| compound | space group | case | theory | remark | result |
|---|---|---|---|---|---|
| ordered Hf0.5Zr0.5O2 | No. 7 | point defect La_{Zr}, polar orthorhombic phase, Hf and Zr in alternate (001) planes, charge 0, spin 1/2, about C1 symmetry, nucleus: La with 8 O at 2.30 to 2.94 Å, part of the defect, 2.32 Å from the atom with the most spin | DD-PBE0 on HSE06 geometries | a lower, rearranged state exists; the isotropic part lacks core polarization | isotropic ¹³⁹La hyperfine coupling a 115 MHz; axial ¹³⁹La hyperfine coupling b (A∥ = a + 2b) 49.4 MHz |
| Rh | No. 225 | stretched along [111] with all other stress components relaxed to a constant 8 GPa hydrostatic pressure, stress and strain in excess of their hydrostatic values | DFT (PBEsol) | not checked against measurements; in r2SCAN an instability sets in before the peak | ideal tensile strength (first peak of the true stress) 50.1 GPa; engineering tensile strain at the peak stress 22.5 % |
| amorphous WO3, OH coverage 4.1 nm⁻² (native WOx model) | - | bis(dimethylamino)dimethylsilane adsorbed, in-plane cell area 1.46 nm², pressure of the gas 10 Pa | transition-state theory on optB88-vdW//r2SCAN+rVV10 | not checked against measurements; one patch of a glass that a learned potential made | log10 of the equilibrium fractional coverage by the intact molecule, ignoring reactions (250 °C) -5.1 |
| diffusion of the Al vacancy along the Σ7 (321)[-111] symmetric tilt grain boundary in CsCl-type RuAl | - | - | DFT (PBEsol) | not checked against measurements; not relaxed in its magnetic state | segregation energy from the same defect in bulk RuAl (negative if bound) -1.58 eV |
| 1,2,4-triazole adsorbed on α-cristobalite SiO2(101) with 2.4 OSiMe3 and 2.4 OH per nm² | - | molecular adsorbate, areal density 0.61 nm⁻² | HSE06-D3//r2SCAN+rVV10 | not checked against measurements; distant slab atoms move, so it may depend on the cell's size; one of several forms of this termination | adsorption energy (negative if bound) -0.91 eV |
| Y–Tl pair (neutral atoms, isolated) | - | vs. E_cm, classical scattering on the repulsive part of V(r), lowest state found | scalar-relativistic PBE0 | not checked against measurements | momentum-transfer cross section (at 100 eV) 5.64 Å²; momentum-transfer cross section (at 300 eV) 3.56 Å²; momentum-transfer cross section (at 1000 eV) 2.03 Å²; momentum-transfer cross section (at 3000 eV) 1.12 Å² |
| β-Si3N4(0001) with surface densities of 6.0 NH2/nm² and 6.0 NH/nm² | - | etch step (*N)Si(OH)3 + HF(g) → *NH + SiF(OH)3(g) (HF breaking the last Si-N back bond; once the site has reacted with 2 H2O), 1.50 nm² slab cell | HSE06-D3(BJ)//r2SCAN+rVV10 | r2SCAN+rVV10 missed its lab check on barriers; a higher saddle may lie on the way; a lower path may exist | activation barrier (from the adsorbed state) 1.40 eV; transition-state energy (relative to the separated reactants) 0.56 eV; reverse barrier (from the adsorbed products) 2.26 eV |
| amorphous phase of InGaZnO4 (3 K/ps quench) | - | O atom (bonded to 1 In and 2 Ga; 3.25 Å from the defect) at an O vacancy (charge 0; the missing O was bonded to 2 In and 1 Zn; nearest metals Zn at 1.6 Å, In at 1.9 Å, In at 1.9 Å, Ga at 3.3 Å and Zn at 3.6 Å) | DFT (r2SCAN) | not checked against measurements; a learned potential made the glass; with the core hole its sign may differ | initial-state O 1s binding-energy shift (relative to its element's mean in the defect-free film) -0.22 eV; initial-state O 1s binding-energy shift (relative to the same atom without the defect) 0.05 eV |